Calculated properties

rhombohedral Na3Ag3Sb2 (#166)
functional: HSE06
calculated VBM–CBM gap: 0.65 eV

monoclinic In3ZrS6 (#11)
functional: r²SCAN
bare plasma frequency ωpl: 0.95 eV
Fermi velocity vF (rms): 3.43 ×10⁵ m/s
ρ0λ product: 235 ×10⁻¹⁶ Ω m²
smallest principal plasma frequency: 0.12 eV
highest plasma frequency ωp in any direction: 1.63 eV
product of resistivity and electron mean free path along the most favourable axis: 84.6 ×10⁻¹⁶ Ω m²

monoclinic Cs2PaPuS4 (#10)
functional: r2SCAN+rVV10
volume per atom: 29.5 Å³ per atom

triclinic NaCmI4 (#2)
functional: r2SCAN+rVV10
Vzz at the Na nucleus: -0.27 ×10²¹ V/m²
EFG asymmetry parameter η at the Na site: 0.55
magnitude of e²qQ/h at the Na site: 0.682 MHz
maximum sodium nuclear quadrupole resonance (NQR) frequency: 0.358 MHz